First-principles data

With DFT-r2SCAN, we obtain for an In atom (bonded to 6 O; 3.55 Å from the defect) at an O vacancy holding one H (charge +1; as H on metal; the missing O was bonded to 2 In, 1 Ga and 1 Zn; nearest metals In at 2.0 Å, Zn at 2.1 Å, Ga at 2.2 Å, In at 2.8 Å and Zn at 3.2 Å) in amorphous InGaZnO$_{4}$ (remark: such values missed their lab check, which had only other elements; a learned potential made the glass) a quadrupole coupling C_Q of ¹¹⁵In of -231 MHz and a field-gradient asymmetry η of 0.46.
Calculations on an In atom (bonded to 6 O at 2.14 to 2.41 Å) in amorphous In2O3 (defect-free, quenched sample 4) with HSE06 on r2SCAN geometries (remark: such values missed their lab check, which had only other elements; a learned potential made the glass) yield a quadrupole coupling C_Q of ¹¹⁵In of -162 MHz.